Simulation summary

[r2SCAN meta-GGA] Rh₁₄Sr₅B₁₀ (Fmmm, No. 69), (013) face: E_vac − E_F = 3.12 eV
[r2SCAN meta-GGA] OsTaTi₄ (C2/m, No. 12), (310) face: E_vac − E_F = 4.49 eV
[r2SCAN+rVV10] CuNb₂Si₂ (C2/m, No. 12), (112) face: E_vac − E_F = 4.74 eV
[r2SCAN meta-GGA] InNi₆Y₁₂ (Im3̄, No. 204), (111) face: E_vac − E_F = 3.33 eV